formula	system	theory	remark	solute binding energy relative to a substitutional site in bulk TiSi2, negative if bound [eV]
Mn-for-Ti substitution at the (131) twin interface in TiSi2 with the C54 structure	on the Ti site 3.2 Å from the boundary plane, 1 solute atom per 0.73 nm², a < b < c setting	r2SCAN meta-GGA	not checked against measurements	0.17
Sb substituting for Si at the coincidence interface of C54 TiSi2(001) with N-terminated TiN(111)	substituting for Si 2.2 Å from the interface plane, one solute atom per 1.38 nm², matched at 7:19 surface cells, rotated by 4.2°, TiN strained by -3.1% and -3.6%, with a the shortest axis and c the longest	r2SCAN meta-GGA	not checked against measurements; an idealized interface, with no sites tried inside the TiN	-0.68